Task: estimate the DFT (r2SCAN) result for ScTaN2 (space group P63/mmc).
Answer: reflectance (450 nm) 55 %, reflectance (550 nm) 49 %, reflectance (633 nm) 46 % and reflectance (650 nm) 45 %

Q: What does DFT (r2SCAN) give for Ni1 Pd4 Zn3 (space group P4/mmm, #123)?
A: The reflectance (450 nm) is 55 %, the reflectance (550 nm) is 58 %, the reflectance (633 nm) is 59 % and the reflectance (650 nm) is 59 %.